DFT results

amorphous gallium zinc oxide with an atomic Ga:Zn ratio of 1:5, Zn atom (with a share of the trapped electrons; neighbours O at 1.97, 1.98 and 2.16 Å; nearest metal Zn at 2.48 Å; 1.66 Å from the defect) at an O vacancy holding one H (charge -1; as H on metal; the missing O was bonded to 4 Zn; nearest metals Zn at 1.6 Å, Zn at 1.7 Å, Zn at 1.7 Å, Zn at 2.2 Å and Zn at 3.5 Å) by LAK ΔSCF on r2SCAN geometries (remark: not checked against measurements; a learned potential made the glass; metals trap two of the electrons, and in HSE06 such forms are almost never as stable as charge +1; without the cell's charged background, about 0.2 eV higher per unit of positive charge) -> Zn 2p core-level binding energy shift relative to the Zn average in the defect-free film -0.08 eV
amorphous 2:1:3 indium-gallium-zinc oxide, In atom (bonded to 6 O; 2.82 Å from the defect) at two interstitial H from a split H2 (charge 0; as one H on metal and a hydroxyl; the metals nearest to either H are Zn at 1.7 Å, Zn at 1.8 Å, Zn at 2.2 Å, In at 2.6 Å and In at 2.8 Å) by DFT-r2SCAN (remark: such values missed their lab check, which had only other elements; a learned potential made the glass) -> C_Q(¹¹⁵In) -371 MHz, EFG tensor asymmetry 0.29
added nitrogen atom in amorphous TiN, single model, ground-state site, Ti neighbours (1.97, 2.01, 2.06, 2.18, 2.37 Å) by DFT-r2SCAN (remark: a most stable site has a host atom moved to another place, and a lower one may have been missed; a learned potential made the glass) -> lowest of the three N vibrational frequencies with host atoms fixed 304 cm^-1, vibrational wavenumber of N in the frozen host (intermediate of three modes) 421 cm^-1, ω_max of the three N vibrational modes in the frozen-host approximation 646 cm^-1
cubic AlNi (space group Pm-3m), pure shear stress on the (001) plane in the [100] direction by DFT-r2SCAN (remark: past the first instability in r2SCAN) -> Ni–Ni distance for the most elongated Ni–Ni neighbor pair under 19.2% shear strain 3.087 Å, Ni–Ni distance for the most elongated Ni–Ni neighbor pair under 21% shear strain 3.200 Å, Ni–Ni distance for the most elongated Ni–Ni neighbor pair under 22.3% shear strain 3.284 Å, Ni–Ni distance for the most elongated Ni–Ni neighbor pair under 24.5% shear strain 3.420 Å, Ni–Ni distance for the most elongated Ni–Ni neighbor pair under 28% shear strain 3.577 Å
bare (100) face of TiN, surface Ti atom (bonded to 5 N, and to I of the adsorbate; 0.1 Å below the adsorbate-free surface's top heavy atom; one of 3 alike) beside reacted SiI4 (split into I3Si (on Ti) and I (on Ti)), adsorbed at an areal density of 0.86/nm² by PBEsol ΔSCF on r2SCAN+rVV10 geometries (remark: its lab check passed, but had no case like this; other products may be lower) -> Ti 2p3/2 binding energy shift relative to the substrate peak 0.16 eV
amorphous indium gallium oxide with an atomic In:Ga ratio of 1:2, Ga atom (bonded to 4 O; 3.18 Å from the defect) at an O vacancy (charge 0; the missing O was bonded to 1 In and 2 Ga; nearest metals In at 1.6 Å, Ga at 1.7 Å, Ga at 2.4 Å, Ga at 3.2 Å and Ga at 3.7 Å) by HSE06 on r2SCAN geometries (remark: such values missed their lab check; a learned potential made the glass) -> ⁷¹Ga quadrupole coupling C_Q (eQV_zz/h) -11.4 MHz
polar orthorhombic (Pca21) ZrO2 with Sn on 6.25% of the cation sites, (111) epitaxial film, +2% biaxial strain, alloy modeled by one Zr30Sn2O64 SQS, polarization reversal of 32 formula units along the lowest path found without constraints by HSE06 on r2SCAN+rVV10 geometries (remark: not checked against measurements; the saddle is unconfirmed) -> ferroelectric switching barrier 16.8 meV per formula unit
amorphous indium gallium oxide with an atomic In:Ga ratio of 1:5, O atom (neighbours Ga at 1.81 Å (which has 4 O), Ga at 1.91 Å (4 O), Ga at 2.01 Å (6 O); 3.63 Å from the defect) at an O vacancy (charge 0; the missing O was bonded to 3 Ga; nearest metals Ga at 1.4 Å, Ga at 1.8 Å, Ga at 2.2 Å, Ga at 3.4 Å and Ga at 3.4 Å), 1 eV broadening applied, energy calibrant: measured ZnO peak by LAK with a full core hole on r2SCAN geometries (remark: such values missed their lab check; a learned potential made the glass) -> oxygen K-edge photoabsorption onset (defined by σ reaching 0.25 Mb) 532.39 eV, centroid energy of the O K-edge absorption spectrum between 528 and 548 eV 539.14 eV, O K-edge NEXAFS peak position (1st of 4) 533.9 eV, photon energy of O K-edge absorption peak 2 of 4 535.7 eV, photon energy at the 3rd of 4 O K-edge absorption maxima 540.2 eV, X-ray absorption peak energy Ep (O K edge, 4th of 4 peaks) 542.8 eV
HfZrO4 (space group P-1), Fe on Hf's site, an ordered alloy by DFT-HSE06 (remark: less sure for a partly filled d or f shell; the host's gap may be too narrow; this method missed its lab check) -> ε(2+/1-) − Ev 0.84 eV, Ec − ε(2+/1-) 4.61 eV, ε(1-/2-) − Ev 3.44 eV, Ec − ε(1-/2-) 2.01 eV
HCHO adsorbed on Ir(111) precovered with 2.5 Me-amd per nm², 1.61 nm² cell, Me-amd: N,N'-dimethylacetamidinate by RPBE//rev-vdW-DF2 (remark: the same calculation in rev-vdW-DF2 missed its lab check on clean surfaces) -> adsorption energy, with more negative values meaning stronger binding -0.27 eV
polar orthorhombic (Pca21) HfO2 with Mg on 6.25% of the cation sites and Nb on 12.5% of the cation sites, fully relaxed Hf26Nb4Mg2O64 supercell, one special quasi-random structure by r2SCAN+rVV10 (remark: not checked against measurements) -> Hill-averaged bulk modulus 207 GPa, Hill average of the shear modulus, μH 112 GPa
surface reaction NH* + O* → OH* + N* on the Co/Si-terminated CoSi2(110) surface by optB88-vdW//rev-vdW-DF2 (remark: not checked against measurements) -> reaction energy with each species adsorbed separately 1.48 eV
Pt (space group Fm-3m), Ti on Pt's site at the coherent twin boundary on (111) by DFT-r2SCAN (remark: not checked against measurements; the reference site may not be converged) -> segregation energy at the site closest to the fault plane (negative = bound) 0.005 eV, E_seg at the most stable site near the fault, negative for binding -0.036 eV
zinc-blende GaAs (space group F-43m), antimony substituting for gallium (SbGa), N↑ − N↓ equivalent to 1 μB at q = +1 and 0 μB at q = 0 by DD-r2SCAN (remark: such values missed their lab check) -> E(q = +1, Req of q = 0) − E(q = +1, Req of q = +1) 0.14 eV, Huang-Rhys parameter for charge state +1, from the relaxed geometry of charge state 0 12, 1D effective phonon energy ħΩ, charge +1, +1/0 CCD 11 meV, E(q = 0, Req of q = +1) − E(q = 0, Req of q = 0) 0.13 eV, Huang-Rhys parameter for charge state 0, from the relaxed geometry of charge state +1 10, 1D effective phonon energy ħΩ, charge 0, +1/0 CCD 11 meV
extra Ge atom in PSG with P:Si = 1:8, EF = (E_VBM + E_CBM)/2 by PBEsol on r2SCAN geometries (remark: not checked against measurements; the glass is a bond-switching model; no lower charge was tried) -> stable charge state q 0.00 e
m-HfO2, vacancy-carbon pair (VO–CO), 4-fold Hf-coordinated O site (mean distance 2.20 Å) and 3-fold Hf-coordinated O site (mean distance 2.08 Å), total magnetic moment 1 μB for q = -1 and 0 μB for q = -2, metastable configuration for q = -2 by HISS -> mass-weighted displacement ΔQ between charge states -1 and -2 3.34 amu^½ Å, largest single-atom relaxation between charge states -1 and -2 0.15 Å